Calculated properties

PBE predicts that GaInSb₂ (P3m1) (remark: without LO-TO splitting) has a top optical phonon of 195 cm⁻¹.
r2SCAN predicts that elpasolite LaLiCs₂Cl₆ (shear strain of +0.75% between the [001] and [110] directions) (remark: without LO-TO splitting) has a top optical phonon of 275 cm⁻¹.
PBE gives rocksalt CaO (Fm3̄m) a density of 3.287 g/cm³, a mean distance to the nearest neighbour of 2.420 Å, a lattice constant a of 4.839 Å and a mean distance from the Ca site to its 6 nearest neighbours of 2.420 Å. As measured, CaO (Fm-3m) has a density of 3.32 g/cm³ (theoretical density) and a = 4.812 Å (NaCl type).
LDA gives SnSiO₄ (P3̄m1) (remark: doubtful) a hole mass (harmonic mean over directions) of 2.356 m_e.
LDA gives ScGaAlN3 (P3m1) an elastic Debye temperature of 832.3 K.
WC predicts that InNaO (P4/mmm) (+2.25% biaxial strain in the (110) plane) has a density of states within about 0.2 eV of the Fermi level of 0.224 states/eV per atom.
LDA gives TaGeSi (P4mm) an energy of formation of -0.36 eV per atom.
LAK gives orthorhombic SnCsBr₃ (Pnma) a mean electron mass of 0.67 electron masses.
PBE gives RuZrHfN₃ (P3̄m1) (keeping the HfZrNbN₃ lattice) a mean distance to the nearest neighbour of 2.208 Å and a mean distance from the Ru site to its 6 nearest neighbours of 2.179 Å.
PBEsol gives NbP (I4₁md) (biaxially strained by +1.5% in the (100) plane, cell otherwise fixed) a lowest optical phonon at the zone centre (negative if imaginary) of 177.2 cm⁻¹.
RPBE predicts that In₂PSb (P3m1) (remark: doubtful) has a density of states within about 0.2 eV of the Fermi level of 0.045 states/eV per atom.
r2SCAN+rVV10 predicts that AlBNP (P3m1) has a volume of 13.5 Å³ per atom.
HSE06 gives In₈P₃As₅ (P2) a theoretical band gap of 0.73 eV.
GFN1-xTB (tight binding) predicts that Mo₂SSe₃ (Imm2) ((010) in-plane biaxial strain of -1%) (remark: doubtful: it relaxed to a cell whose proportions differ from the given one's by over 8%) has a volume of 19.3 Å³ per atom.
PBE predicts that Zn₃AuMn₄ (P4/mmm) (uniaxial strain ∥ [100]: -1%) has a lattice constant c of 12.21 Å, a density of 8.764 g/cm³, a mean distance to the nearest neighbour of 2.645 Å, a shortest distance from Mn to its first shell of neighbours of 2.617 Å, a longest distance from Mn to its first shell of neighbours of 3.373 Å and a mean transverse strain of 0.475 %.
rev-vdW-DF2 gives WVS₂Se₂ (P3m1) a density of 6.706 g/cm³, a mean distance to the nearest neighbour of 2.428 Å, a lattice constant a of 3.238 Å, a lattice constant c of 12.46 Å and a mean distance from the V site to its 6 nearest neighbours of 2.421 Å.